First-principles data

r²SCAN predicts that InAl$_2$N$_3$ (No. 156) has a calculated max. energy gap near E$_F$ of 1.388 eV and a calculated energy gap between occupied and unoccupied states of 1.388 eV.
LDA predicts that Ga substituting for Sn (next to 1 Ge and 3 Sn) in GeSn3 (P2/m) (4.17% Ga) has an a of 7.631 Å, a b of 4.409 Å, a lattice constant c of 7.671 Å, an average of the 4 shortest interatomic distances from the doping site of 2.566 Å and a relative change in volume per atom of -1.591 %.
PBEsol predicts that Ge3Sn2SiN8 (Pm) has a mean atomic volume of 13.4 Å³ per atom.
SevenNet-l3i5 (machine-learned potential) gives a neutral Te vacancy (V$_{Te}$) in NiTe$_2$ (No. 205) (24-site supercell, μ_Te at the Te-rich limit) a defect formation energy of 0.94 eV.